- CeThTiN4 (space group Cmcm): DFT (r2SCAN) computed bandgap 0.38 eV